Calculated properties

WC predicts that CaIn2Sb (P4/mmm) has a bulk modulus B0 of 40 GPa.
r²SCAN gives RuIrNi2Al4 (Pmm2) (+0.75% biaxial strain parallel to (001)) a theoretical energy gap of 0.00 eV.
r²SCAN predicts that Mn2CrGeS6 (R3) (ε_[0001] = +1.5%, uniaxial) has a theoretical energy gap of 0.00 eV.
PBE0+SOC gives C14H18Br2I2N2 (P-1) a theoretical energy gap of 4.06 eV.
GGA-PBEsol gives Pb2Cd2S3Se (R3m) a ΔEf of -0.52 eV per atom.
r²SCAN+rVV10 predicts that CoNi4Pd3 (Cmmm) has a net magnetization of 0.79 μB/atom.
r²SCAN gives Al2STe2 (Imm2) a Debye temperature (elastic) of 229.2 K.
MACE-MPA-0+D3(BJ) (machine-learned potential) predicts that C6H6N2O2Te (P-1) has a ΔEf of -0.16 eV per atom.